Computed values

trigonal PbSi₄C₃Ge₂ [P3m1] | rSCAN (remark: doubtful: it includes the strain energy of another functional's geometry) | enthalpy of formation: 0.2 eV/atom
LiFePO4 [Pnma], -3% biaxial strain in the (001) plane | PBEsol (remark: not the ground state) | maximum first-shell P–neighbour separation r_max: 1.565 Å | relative change in the (001) interplanar spacing: 2.143 %